BEEF-vdW predicts that orthorhombic SiC in Cmmm (under 9 GPa pressure) has a lowest ω_opt(Γ) (< 0 if imaginary) of 240.2 cm⁻¹.

PET-MAD-S 1.6 (machine-learned potential) predicts that hexagonal ZrTaAlC in P-6m2 (remark: without LO-TO splitting) has a highest phonon wavenumber at q = 0 (without LO–TO splitting) of 607 cm⁻¹.

DFT-PBEsol gives rhombohedral HfCoNiSi₃ in R3m (under 2 GPa pressure) a cell volume per atom of 14 Å^3/atom.

HISS gives rhombohedral ZnRhF₆ in R-3 (biaxial ε_∥ = +1.6%, (0001) plane) a magnetization M of 0.1 Bohr magnetons per atom.

DFT-HSE06 gives tetragonal AgZn₂GaSe₄ in I-42m (under uniaxial strain of +2.4% in the [110] direction, other dimensions fixed) a lowest ω_opt(Γ) (< 0 if imaginary) of 49.76 cm⁻¹.

r2SCAN+SOC gives tetragonal V₃TiRh₂ in P4mm a DOS within ~0.2 eV of E_F of 1.196 states/eV per atom.

DFT-HSE06 gives CsAuZnSe2 in Cmme (+2.25% shear strain between [001] and [100]) a theoretical energy band gap of 2.7 eV.

DFT-r2SCAN predicts that trigonal YAgSe₂ in P3m1 has a reciprocal of the direction-averaged inverse hole effective mass of 0.504 m_0.

DFT-HSE06 predicts that rhombohedral LaAuO₂ in R-3m has a theoretical energy band gap of 3.7 eV.

DFT-PBEsol predicts that CsRbKSb in F-43m has an electron band mass of 0.13 m_0.

WC predicts that monoclinic Zn₃AsBrCl₂ in Pm has an electron band mass of 0.20 m_0.

PET-OMat-S (machine-learned potential) gives orthorhombic TiCoNiAl in Pmmm a bulk modulus K of 155 GPa.